Computed values

r2SCAN+rVV10//rev-vdW-DF2 run on adsorbed N(CH3)3 on Ru(0001) (remark: the same calculation in rev-vdW-DF2 missed its lab check) finished: E_ads (negative if bound) = -1.56 eV, formation energy taking CH4(g), NH3(g) and H2(g) as reference states = 1.40 eV
HSE06-D3(BJ)//r2SCAN+rVV10 with a CCSD(T) cluster correction run on α-cristobalite SiO2(101) with 4.9 single silanols per nm², etch step (*O)3ZrF + H2O(g) → (*O)2ZrF(OH)···*OH (H2O adding across the Zr-O back bond; Zr in place of the reacting Si atom), 1.63 nm² cell (remark: not checked against measurements) finished: ΔE_ads prior to reaction (< 0 when bound) = -1.06 eV, energy of the product state with respect to the non-interacting reactants = -0.31 eV
optB88-vdW//rev-vdW-DF2 run on the reaction C2* → 2 C* on Al/Ni-terminated NiAl(110) (remark: the same calculation in rev-vdW-DF2 missed its lab check; a much lower path may exist) finished: activation barrier relative to the adsorbed reactant = 2.01 eV
DFT-LDA run on perovskite (SrTiO3)_4 containing 1 substitutional Ba at Sr positions, stress-free (remark: not checked against measurements; a lower form of the perovskite cell exists) finished: total energy minus the combined energy of 0.75 SrTiO3 and 0.25 BaTiO3, each in the perovskite structure = 23.9 meV per formula unit
HSE run on InGaZnO4 in P2/m, no. 10, Sb dopant on a Ga site, Ga and Zn ordered in rows, charge +1, spin 1/2, about Cs symmetry, nucleus: Ga with 5 O at 1.85 to 2.24 Å, 3.43 Å from the atom with the most spin, mean of 2 alike (remark: this charge is never the stable one) finished: spin density integrated over the atom's Voronoi cell = 0.014 electrons, integrated s spin density inside the atomic PAW sphere = 0.007 electrons, p contribution to the site's PAW-sphere spin magnetisation = 0.007 electrons, d-orbital spin population in the atom's PAW sphere = 0.002 electrons
transition-state theory on r2SCAN+rVV10 run on hydroxylated wurtzite ZnO(0001) with 5.6 bridging OH/nm², reaction O-ZnEt* + N2O → O-Zn(OEt)* + N2 (oxidant's insertion; following O-H* + ZnEt2 → O-ZnEt* + C2H6; the grafted Zn is bonded to one O and one OH of the surface), 1.08 nm² cell (remark: not checked against measurements; a structure isn't fully relaxed; the polar slab has an unscreened field) finished: common logarithm of the rate constant in s⁻¹ for the adsorbed reactant to cross the barrier at 300 °C = -0.4, common logarithm of the rate constant in s⁻¹ for the adsorbed reactant to cross the barrier at 400 °C = 1.6
transition-state theory on HSE06-D3(BJ)//r2SCAN+rVV10 run on a-HfO2 with a surface OH coverage of 6.7 per nm², trimethylaluminium adsorbed, 1.19 nm² cell (remark: not checked against measurements; one patch of a glass that a learned potential made) finished: Arrhenius activation energy for molecular desorption (250 °C) = 1.73 eV, decadic logarithm of the molecular desorption rate constant in s⁻¹ at 150 °C = -1.4, decadic logarithm of the molecular desorption rate constant in s⁻¹ at 250 °C = 2.5, decadic logarithm of the molecular desorption rate constant in s⁻¹ at 350 °C = 5.2, decadic logarithm of the molecular desorption rate constant in s⁻¹ at 450 °C = 7.1
BEEF-vdW on rescaled rev-vdW-DF2 geometries run on subsurface interstitial N under the stepped Mo(321) surface, 1.8 N atoms/nm², most stable site 2.15 to 4.3 Å deep (remark: the same calculation in rev-vdW-DF2 missed its lab check on pure metals) finished: formation energy of absorbed N from gas-phase NH3 with 3/2 H2(g) as by-product (negative means exothermic) = 1.40 eV, E_rel with respect to N_ads = 1.98 eV
ωB97M-V//r2SCAN+rVV10 run on (0001) surface of β-Si3N4 covered by 6.0 NH2 and 6.0 NH per nm², reaction N-H* + Hf(NEtMe)4 → N-Hf(NEtMe)3* + HNEtMe (first ligand exchange), 1.50 nm² cell (remark: not checked against measurements; includes a rearrangement after desorption) finished: E_des (product) = -0.01 eV
HSE run on regular O site near the interface between amorphous InGaZn4O7 and amorphous HfO2 on top of it, 6.7 Å into the amorphous InGaZn4O7 from interface 1, total charge +1, reaction: O-H → H on another O, sought towards the channel's middle (remark: one path at one site in one model; the start is hardly a minimum; not checked against measurements) finished: activation energy of the forward reaction = 0.02 eV, E_FS − E_IS = -0.21 eV
GGA-PBEsol run on CuAl2 in I4/mcm, Cr on Al's site finished: μ_Cr of the defect atom (local, > 0 if aligned with the cell moment) = 2.99 μ_B
HSE06 ΔSCF on HSE06+D3(BJ) geometries run on amorphous Al2O3 on SnO(001), Al atom (bonded to 5 O at 1.82 to 1.95 Å; 2.9 Å into the amorphous Al2O3 from the interface) in a stack (remark: atoms' shifts narrowly missed their lab check; one small model of the interface; the frozen core made Al's shifts 12% off in test molecules) finished: aluminum 2p binding energy minus its average over the interior of the amorphous Al2O3 layer = 0.87 eV
a collision-limit estimate on r2SCAN-D4//PBE0-D3(BJ) run on the gas-phase reaction NbCl4(NCO) → NbCl4 + NCO (remark: not checked against measurements) finished: log10(k∞,max/s⁻¹) at 200 °C = -16.2, log10(k∞,max/s⁻¹) at 300 °C = -10.1, log10(k∞,max/s⁻¹) at 400 °C = -5.8
r²SCAN run on wurtzite AlN, Ge dopant on a N site, net spin 2 μB at charge +3 and 3 μB at charge +2 (remark: one charge is never the lowest (negative U); this method missed its lab check) finished: E(3+/2+) - E_VBM = 0.28 eV, E_CBM - E(3+/2+) = 4.62 eV
r2SCAN + T-matrix and Boltzmann transport run on cubic BN, Fe dopant on a B site, neutral, 5 unpaired electrons (remark: this method missed its lab check; leaves out scattering by the defect's spin or reorientation) finished: lattice heat conductivity for 1 × 10¹⁷ defects per cubic centimetre at 300 K = 811 W/mK, phononic thermal conductivity at 300 K with 1 × 10¹⁸ defects per cubic centimeter = 783 W/mK, k_L (300 K, defect conc. 1e19 cm⁻³) = 651 W/mK, phononic thermal conductivity at 300 K with 1 × 10²⁰ defects per cubic centimeter = 347 W/mK, k_L (300 K, defect conc. 1e21 cm⁻³) = 113 W/mK
r2SCAN + T-matrix and Boltzmann transport run on zinc-blende Ge0.5Si0.5 in F-43m, no. 216, P dopant on a Si site, ordered model, charge +1, no free-carrier scattering, 1e20 defects/cm³, 300 K, relaxation-time approximation (remark: this method missed its lab check on dopants that give free carriers; the real, disordered material conducts heat much less well) finished: frequency up to which the spectral thermal conductivity integrates to 50% of κ_lat = 2.0 THz, cutoff phonon mean free path for 50% accumulation of κ_lat = 840 nm
RPBE//rev-vdW-DF2 run on layer of adsorbed C5H5 on the Ni/Si-terminated NiSi(111) slab, 1.54 nm² cell (remark: not checked against measurements; the surface itself rearranges; lies above a mixture of thinner and denser layers in rev-vdW-DF2) finished: integral formation energy per adsorbate at 3.2 nm⁻², CH4(g)/H2(g) references = 6.51 eV
r2SCAN+rVV10 run on amorphous Si2N2O, one Ne atom, at one cell's bottleneck, in a ring of 5 Si, 4 N and 1 O atoms, centred 1.61 Å from the nearest atom of the undisturbed glass, closest contact Ne to O 2.12 Å, at the transition state (remark: a learned potential made the glass) finished: highest harmonic frequency from the guest-only partial Hessian = 510 cm⁻¹, harmonic vibrational frequency of the guest's 2nd highest mode with the glass atoms frozen = 300 cm⁻¹
transition-state theory on rev-vdW-DF2//r2SCAN+rVV10 run on Cu2O(100) slab with 5.6 bridge-bonded OH per nm² (native Cu oxide model), reaction C6H6N* + H2 → aniline + H* at a full inhibitor layer of aniline (bound by aniline + OH* → C6H6N* + H2O; 4.2 per nm²), 1.43 nm² cell, gas at 10 Pa (remark: r2SCAN+rVV10 missed its lab check on layers' densities and losses; a higher saddle may lie on the way; a lower path may exist) finished: log10 of the reverse rate constant in s⁻¹ at 250 °C = 3.7, log10 of the reaction probability at 250 °C = -16.8
GGA-PBEsol run on Al2Ca in Fd-3m, no. 227, complex of one Ca atom on an Al site and one Al vacancy (remark: the same calculation in r2SCAN missed its lab check on diffusion in compounds) finished: effective formation energy at 300 °C and exact stoichiometry = 2.63 eV
r²SCAN run on a-GaZnO (Ga:Zn = 1:1), Zn atom (neighbours O at 1.98, 1.99, 2.04 and 2.07 Å; nearest metal Ga at 2.87 Å; 4.38 Å from the defect) at an O vacancy holding one H (charge 0; as H on metal; the missing O was bonded to 2 Ga and 2 Zn; nearest metals Ga at 1.8 Å, Ga at 1.8 Å, Zn at 2.3 Å, Zn at 2.3 Å and Zn at 3.5 Å) (remark: not checked against measurements; a learned potential made the glass; the isotropic part lacks core polarization; this form is never the stable one in HSE06) finished: isotropic HFCC of ⁶⁷Zn = 18.9 MHz, zinc-67 principal hyperfine parameter A of smallest magnitude = 18.4 MHz, ⁶⁷Zn hyperfine coupling A_yy (intermediate-magnitude principal value) = 18.9 MHz, ⁶⁷Zn HFC tensor principal value of greatest magnitude = 19.2 MHz
CCSD(T)//ωB97X-D3(BJ) run on gaseous SiF2ClBr, name: bromochlorodifluorosilane finished: vertical ionization potential = 11.83 eV, AIE = 11.39 eV
r2SCAN with spin–orbit coupling + Boltzmann transport with a constant relaxation time run on alpha-Nb2C in Pnma, no. 62, r2SCAN structure, axes b < c < a (remark: the same calculation in r2SCAN missed its lab check on Hall coefficients for a constant mean free path) finished: low-field Hall coefficient R_0 for H ∥ a at T = 295 K = -10.0 ×10⁻¹⁰ m³/C, low-field ordinary Hall constant at 295 K for a field applied along the b direction (positive if hole-like) = -56.6 ×10⁻¹⁰ m³/C, weak-field ordinary Hall constant at 295 K for a c-axis field (positive if hole-like) = -17.5 ×10⁻¹⁰ m³/C, direction-averaged ordinary low-field Hall coefficient R_H at 295 K (negative for electrons) = -28.1 ×10⁻¹⁰ m³/C
r²SCAN run on SiO2 on Si0.75Ge0.25(001) strained to the silicon lattice, Si dangling bond (backed by two Si and one Ge, a model of the Pb1 centre) with added OH near the interface, 1.0 Å into the Si0.75Ge0.25 from interface 1 (remark: one site in one model; the site was built around H, so may be tight; a lower structure may be missing; not checked against measurements) finished: passivation reaction energy (negative if exothermic) exchanging atoms with O2 molecules and H2 molecules (Fermi level at mid-gap of Si0.75Ge0.25) = -3.86 eV, passivation reaction energy (negative if exothermic) from H2O, releasing 1/2 H2 (Fermi level at mid-gap of Si0.75Ge0.25) = -1.38 eV
PBEsol + defect scattering theory run on TaSi2 in P6_222, no. 180, Ge dopant on a Ta site (remark: not checked against measurements) finished: Δρ_0,avg/c in the dilute limit = 64.4 μΩ cm per at.%
PBE0-D3(BJ)//ωB97X-D3(BJ) run on gas-phase dissociative ionization e⁻ + GeF(dmamp) → GeF + dmamp⁺ (rearranged) + 2 e⁻, dmamp: 1-dimethylamino-2-methyl-2-propoxo (remark: not checked against measurements) finished: thermodynamic threshold (T = 0 K) = 9.37 eV
r2SCAN ΔSCF on r2SCAN+rVV10 geometries run on clean Ir(111) surface, C atom (in C14H17Ru; bonded to C and Ru, and to 3 Ir of the surface) of reacted Ru(EtCp)2 (split into C14H17Ru (on Ir) and H (on Ir)), coverage 0.98 per nm² (remark: its lab check passed, but had no case like this; other products may be lower) finished: C 1s core-level binding energy relative to E_F (calibrated against one experimental peak) = 284.17 eV
r2SCAN+rVV10 run on Ru on free-standing 1L h-BN with a V_B under +4% biaxial strain (tensile) (remark: not checked against measurements; leaving the opening costs more) finished: energy barrier for passing through the monolayer from the landing site = 1.05 eV
optB88-vdW//r2SCAN+rVV10 run on clean W(110) surface, reaction [C2H5O]* + MoCl5 → Cl* + [C2H5O]MoCl4 at a full inhibitor layer of ethanol (bound by EtOH → C2H5O* + ½ H2; 6.7 per nm²), 1.48 nm² cell (remark: not checked against measurements; a lower path may exist; from a constrained structure, not a true saddle; the adsorbed precursor is ionized, so this holds only at about one per cell) finished: activation energy E_a referenced to the adsorbed state = 1.80 eV
ωB97X-D3(BJ) run on gaseous RhHClI(CO) finished: μ_tot = 1.26 D
RPBE//r2SCAN+rVV10 run on clean Cu(111) surface, reaction SiMe2(nOct)(NMe2) → C12H28NSi* + H* (by C-H scission; SiMe2(nOct)(NMe2) = (dimethylamino)dimethyl(octyl)silane), 1.48 nm² cell (remark: not checked against measurements) finished: reaction energy before product desorption, relative to the separated reactants, with the surface annealed = 2.15 eV
r²SCAN run on diamond cubic Si in Fd-3m, no. 227, N–vacancy pair, charge +1 (remark: such values missed their lab check; one k-point can split like atoms by about 0.3 eV; the frozen core may make Si's shifts 10 to 20% too large) finished: Si 2p binding-energy shift from the defect-free crystal in the initial-state approximation (average of 3 atoms 2.5 Å from the defect center) = 1.03 eV, Si 2p binding-energy shift from the defect-free crystal in the initial-state approximation (average of 3 atoms 3.1 Å from the defect center) = 0.75 eV, Si 2p binding-energy shift from the defect-free crystal in the initial-state approximation (average of 6 atoms 3.8 Å from the defect center) = 0.30 eV, Si 2p binding-energy shift from the defect-free crystal in the initial-state approximation (average of 2 atoms 4.0 Å from the defect center) = 0.35 eV, Si 2p binding-energy shift from the defect-free crystal in the initial-state approximation (average of 3 atoms 4.6 Å from the defect center) = 0.03 eV